DFT results

1. an O vacancy near the interface of amorphous SiO2 on monolayer MoS2, 2.7 Å into the amorphous SiO2 from interface 1, at a site bonded to 2 Si: HISS (remark: one site in one model; a metastable level in HSE06; not converged with the cell's size; the same calculation in HSE06 missed its lab check) (+2/+1) charge transition level above the VBM of monolayer MoS2 0.37 eV
2. anatase TiO2(001) hydroxylated to 4.7 terminal OH groups/nm², Cl atom (in Cl3Ti; bonded to Ti; one of 2 alike) of the adsorbed product of the step O-H* + TiCl4 → O-TiCl3* + HCl, surface coverage 0.78 nm⁻²: PBEsol ΔSCF on r2SCAN+rVV10 geometries (remark: its lab check passed, but had no case like this; the real surface's full reconstruction is left out; the product may have lower forms) BE(Cl 2p3/2) relative to E_vac of the surface prior to adsorption (single-line experimental calibration) 203.95 eV
3. reaction MoO2(acac)* → MoO(acac)* + O* on Mo(110), acac: acetylacetonate: rev-vdW-DF2 (remark: this method missed its lab check; the barrier may be too low, as DFT didn't follow the whole path) forward activation barrier from the adsorbed reactant 0.22 eV
4. 4H-SiC(0001), with one OH on each top Si atom, after replacing 6.1 OH per nm² by Cl, reaction OH(surface) + 1/2 Cl2(g) → Cl(surface) + 1/2 O2(g) + 1/2 H2(g), 0.98 nm² cell: HSE06//r2SCAN+rVV10 (remark: r2SCAN+rVV10 missed its lab check on metals; on the hexagonally stacked one of this polytype's two terraces; the starting surface has a lower form) avg. reaction energy, zero to current coverage 2.15 eV
5. tetragonal Ti2Ga3 (P4/m, #83), structure optimized with r2SCAN: r2SCAN + Boltzmann transport with a constant mean free path (remark: this method missed its lab check; the mean Hall coefficient's sign depends on the scattering that is assumed) ordinary low-field Hall coefficient R_H for B ∥ a at 295 K (negative for electrons) 2.80 ×10⁻¹⁰ m³/C, normal Hall coefficient at 295 K in a weak magnetic field parallel to c (negative for n-type conduction) -1.01 ×10⁻¹⁰ m³/C, ordinary Hall effect (OHE) coefficient averaged over orientations at 295 K (weak field, negative for electrons) 1.53 ×10⁻¹⁰ m³/C
6. bare Ru(0001) surface, tricarbonyl(trimethylenemethane)ruthenium adsorbed on a full inhibitor layer of butanal (bound by butanal → C4H7O* + ½ H2; 3.8 per nm²), less one molecule per cell,, 1.57 nm² supercell: r2SCAN+rVV10 (remark: not checked against measurements) energy of molecular adsorption, with negative values meaning bound -0.65 eV
7. cubic RhAl (Pm-3m, #221), C_i, energetically preferred site, C with 2 Al and 4 Rh neighbors: r2SCAN meta-GGA smallest ħω of the three localized C modes in a rigid host lattice 65 meV, C vibrational energy ħω (middle of three modes, frozen host lattice) 65 meV, highest of the three localised-mode energies of carbon (frozen host) 112 meV
8. 2×2 adatom structure of clean Si(111), reaction GeH4(g) → GeH3* + H* (dissociative adsorption; GeH3 goes to the Si adatom and H to the Si rest atom) at an adatom and the nearest rest atom (bare Si and bare Si), 1.54 nm² surface cell: transition-state theory on HSE06-D3(BJ)//r2SCAN+rVV10 (remark: r2SCAN+rVV10 missed its lab check on barriers) log10(rate/s⁻¹) per free site from the gas at 1 Torr, 400 °C 0.0, log10(rate/s⁻¹) per free site from the gas at 1 Torr, 600 °C 1.0, log10(rate/s⁻¹) per free site from the gas at 1 Torr, 800 °C 1.6, log10(rate/s⁻¹) per free site from the gas at 1 Torr, 1000 °C 2.1, log k (base 10, s⁻¹) referenced to the adsorbed state, T = 400 °C 5.7, log k (base 10, s⁻¹) referenced to the adsorbed state, T = 600 °C 7.1
9. substitutional Ru on the Ni site in amorphous Ni55W45, mean across local environments, one per site: r2SCAN meta-GGA (remark: not checked against measurements; a learned potential made the glass) substitutional energy with respect to bulk ruthenium and bulk nickel 0.11 eV
10. calcium-doped HfO2 in the polar Pca2_1 phase, Ca on 3.12% of cation sites with compensating V_O on 1.56% of O sites, coherent with the (001) plane of the polar phase at -3% biaxial strain, in its own most stable orientation, one SQS supercell (Hf31CaO63): r2SCAN meta-GGA (remark: not checked against measurements) shortest pseudocubic lattice parameter 4.883 Å, second-longest pseudocubic lattice parameter 5.093 Å, longest pseudocubic axis 5.309 Å
11. near-interface O vacancy in SiO2/4H-SiC(11-20), 2-coordinated site (all Si) in amorphous SiO2, 1.7 Å away from interface 2: TASK (remark: one site in one model; one charge is only metastable; the carrier is trapped on other atoms nearby; the defect moves or rebonds away from this site; the same calculation in HSE06 missed its lab check) trap energy E_T − E_V for the -1/-2 transition, with E_V of 4H-SiC 3.56 eV
12. beta-Si3N4 (P63/m, #176), V_Si–P_Si pair, Cs geometry, charge q = -3: HSE06 at r2SCAN's lattice (remark: further local modes may be missing) minimum P-N bond distance at the defect site 1.502 Å
13. the reaction Ti(CH3NCH2)(N(CH3)2)2(Cp)* → Ti(N(CH3)2)2(Cp)* + CH3NCH2* on N/Ti-terminated TiN(100): rev-vdW-DF2 (remark: this method puts whole depositions too far uphill) ΔE_rxn (species adsorbed separately) -0.25 eV
14. In-terminated InAs(001) capped with Al2O3, Al atom (bonded to 5 O at 1.81 to 2.21 Å; 1.4 Å into the amorphous Al2O3 from the interface) in a stack: HSE06 ΔSCF (remark: atoms' shifts narrowly missed their lab check; one small model of the interface; the frozen core made Al's shifts 12% off in test molecules) ΔBE(Al 2p) vs. the amorphous Al2O3 interior mean 0.44 eV
15. nonpolar o-phase (Pbcn) Hf0.5Zr0.5O2 (101) film with 3 layers of metal ions and vacuum on both sides, 4.9 x 5.7 x 5.2 Å reference cell for hkl, interleaved Hf and Zr planes, uncovered surfaces: r2SCAN+rVV10 (remark: this method missed its lab check; the film left that phase as it relaxed, and what it became depends on the search) cation layer 1–2 spacing change vs. bulk (layer 1 on the higher-E_vac side) -35.5 %, cation layer 2–3 spacing change vs. bulk (layer 1 on the higher-E_vac side) 22.9 %
16. gaseous Ru(allyl)Cl(CO)3⁺, doublet, cation of: (allyl)tricarbonylchlororuthenium: ωB97X-D3(BJ) shortest Ru–C bond length (central atom to ligand) 1.987 Å, largest Ru–C separation between centre and ligand 2.275 Å, Ru–Cl distance 2.268 Å, smallest C–Ru–C valence angle 91 degrees, largest ∠C–Ru–C 171 degrees, smallest angle subtended at ruthenium by its carbon and chlorine neighbours 85 degrees
17. wz-CoO(0001) with 5.7 bridging OH nm⁻², as a model of the native oxide on cobalt, reaction HfCl4 → HfCl3* + Cl* at a full inhibitor layer of acetic acid (bound by AcOH + OH* → C2H3O2* + H2O; 5.7 per nm²), surface cell area 1.40 nm², p = 10 Pa: transition-state theory on HSE06-D3(BJ)//r2SCAN+rVV10 (remark: not checked against measurements; an unconfirmed saddle; in the adsorbed product the ligand only bridges to the surface; the product can fall back, so it assumes a further step that takes 1 s; with estimated vibrations) log10 of the net rate per site in s⁻¹ at 150 °C, for this reaction in the absence of competing ones -17.3, log10 of the net rate per site in s⁻¹ at 250 °C, for this reaction in the absence of competing ones -16.5, log10 of the net rate per site in s⁻¹ at 350 °C, for this reaction in the absence of competing ones -15.9
18. the second transition state in the aqueous cleavage of the Si-N bond of Si(NH2)2(OH)-N(SiH3)2 (a cluster model of silicon nitride) by F⁻, 3 further explicit waters, etchant at 1 mol/L, associative path; at this point: Si-N breaks: ωB97M-V/SMD//B3LYP-D4 Wiberg bond index of the Si–N bond to the leaving group 0.14, central Si atomic charge (IAO) 1.86 e, leaving-nitrogen IAO charge -1.36 e
19. a-InGaZnO4 model prepared by cooling at 270 K/ps, Zn atom (bonded to 4 O; 3.36 Å from the defect) at an O vacancy holding one H (charge -1; as H on metal; the missing O was bonded to 2 In and 1 Ga; nearest metals Zn at 1.7 Å, In at 2.0 Å, In at 2.5 Å, Zn at 3.0 Å and Ga at 3.5 Å): HSE06 on r2SCAN geometries (remark: such values missed their lab check; a learned potential made the glass; it may ionize in a larger cell; metals trap two of the electrons, and in HSE06 such forms are almost never as stable as charge +1) QCC C_Q for Zn-67 24.9 MHz
20. a single Mo adatom on Cu(100) with Ti in a quarter of its top layer: transition-state theory on r2SCAN+rVV10 (remark: not checked against measurements; the adatom is metastable, as it's lower once it enters or rearranges the surface; the added element's arrangement is assumed; the prefactor is assumed, and may be tenfold off) adatom hop rate per path along the easy diffusion direction at 25 °C 0.96 s⁻¹, adatom hop rate per path along the easy diffusion direction at 100 °C 450 s⁻¹, adatom hop rate per path along the easy diffusion direction at 250 °C 540000 s⁻¹, adatom hop rate per path along the easy diffusion direction at 400 °C 3e+07 s⁻¹
21. Ni + Zr system (two neutral atoms in free space), zero of energy at infinitely separated atoms, lowest electronic state obtained: scalar-relativistic LDA (remark: not checked against measurements) E_int at R = 1.2 Å 33.59 eV, E_int at R = 1.3 Å 18.01 eV, E_int at R = 1.4 Å 8.518 eV, E_int at R = 1.5 Å 2.747 eV, E_int at R = 1.6 Å -0.733 eV, E_int at R = 1.8 Å -3.986 eV
22. wurtzite AlN (P63mc, #186), Cd_Al, spin state with total moment 1 μB for defect charge 0 and 0 μB for defect charge -1: HSE06 hybrid DFT (remark: from an extrapolated curve; such barriers missed their lab check, and real ones can be far lower) classical h⁺ capture barrier (CCD curve crossing, q_initial = -1) 0.12 eV
23. In-substituted perovskite SrTiO3 (1 In_Ti + 1 H_i per 8 f.u.), zero-stress geometry in P1, lowest-energy atomic arrangement found, axes chosen so that a_pc ≤ b_pc ≤ c_pc: DFT (PBEsol) (remark: the same calculation in PBEsol on the r2SCAN+rVV10 structure missed its lab check) optical relative permittivity parallel to a 5.68, optical dielectric constant along the b axis 5.44, high-frequency dielectric constant along c 5.39
24. (Y, Al) co-substituted perovskite SrTiO3 (1 Y on Sr sites and 1 Al on Ti sites per 8 formula units), one SQS supercell relaxed to zero stress, P1 symmetry, a_pc ≤ b_pc ≤ c_pc, monodomain, fixed-strain response at T = 0 K: r2SCAN+rVV10 with PBEsol's Born charges and ε∞ (remark: this method missed its lab check; the cell is polar, so this may be a frozen ferroelectric's response; omits the quantum motion that keeps real SrTiO3 non-polar) lowest principal static dielectric constant 86.5, intermediate principal component of the diagonalized static dielectric tensor 115, static relative permittivity ε_r (maximum principal value) 233
25. Pd + Pt system (two neutral atoms in free space), lowest-energy spin-unrestricted solution found: scalar-relativistic r2SCAN net number of unpaired spins at a separation of 0.4 Å 4, net number of unpaired spins at a separation of 0.8 Å 2, net number of unpaired spins at a separation of 0.9 Å 2, net number of unpaired spins at a separation of 1 Å 2, net number of unpaired spins at a separation of 1.1 Å 2, net number of unpaired spins at a separation of 1.2 Å 4
26. In-Ga-Zn oxide (amorphous, 1:3:2 metal atomic ratio), O atom (bonded to 2 Ga and 1 Zn at 1.79 to 2.08 Å), quenched sample no. 1, free of defects: HSE06 on r2SCAN geometries (remark: such values missed their lab check; a learned potential made the glass) ¹⁷O quadrupolar coupling constant C_Q 4.98 MHz
27. dehydrated a-SiO2 surface carrying free OH groups (1.4 per nm²) alongside strained, exposed Si atoms, C atom (in C2H6N; bonded to 3 H and N; one of 2 alike) of reacted SiH(NMe2)3 (split into C4H13N2Si (on O) and C2H6N (on Si)), surface coverage 0.69 nm⁻²: r2SCAN ΔSCF on r2SCAN+rVV10 geometries (remark: its lab check passed, but had no case like this; one small patch, and a learned potential made the glass; the surface is metastable, as it has a lower form; other products may be lower) BE(C 1s) relative to E_vac of the surface prior to adsorption (single-line experimental calibration) 291.55 eV
28. In-Ga-Zn oxide (amorphous, 5:1:6 metal atomic ratio), Zn atom (bonded to 4 O and 1 H; to 4 O without the defect; 1.77 Å from the defect) at interstitial H (charge -1; as H on metal; nearest metals Zn at 1.7 Å, Zn at 1.7 Å, Zn at 1.8 Å, In at 2.9 Å and Zn at 3.3 Å): LAK on r2SCAN geometries (remark: such values missed their lab check; a learned potential made the glass; usually not the lowest form at this charge; includes a lasting rearrangement of the glass) QCC C_Q for Zn-67 29.2 MHz
29. SiClCH3(ads) → CH3(ads) + SiCl(ads) on Mo3Si(110) with Si termination: r2SCAN+rVV10//rev-vdW-DF2 (remark: not checked against measurements) ΔE_rxn (species adsorbed separately) 0.24 eV
30. gas-phase dissociation SiH2(NHtBu)2 → SiH(NHtBu)2 + H: r2SCAN-D4//ωB97X-D3(BJ) (remark: not checked against measurements) BDE(0 K) 3.75 eV
31. gaseous OsMe4⁻, doublet, anion of: tetramethylosmium: PBE0-D3(BJ)//ωB97X-D3(BJ) quartet-state electronic energy with respect to the doublet state 0.35 eV
32. reaction Rh(C2H4)(Cp)* → Rh(C2H4)* + (Cp)* on Rh(211): rev-vdW-DF2 (remark: this method missed its lab check; no saddle, as the path falls straight to the products) top of the proposed energy profile, referenced to the adsorbed reactant 0.03 eV